Calculated properties

Crystal; System; Method; Remark; TS bond length of the reacting Mo–S pair [angstrom]; TS bond length of the reacting Mo–C pair [angstrom]
TiN (100), bare; "reaction [C2H5S]* + Mo(CO)6 → [C2H5S]Mo(CO)5* + CO at a full inhibitor layer of ethanethiol (bound by EtSH → C2H5S* + ½ H2; 5.0 per nm²), 1.78 nm² periodic slab model"; r2SCAN+rVV10; "an unconfirmed saddle; other bonds change too"; 3.04; 2.71